AlNi$_2$Ge in #123 by PET-OMat-S (machine-learned potential) => volume 12 Å³ per atom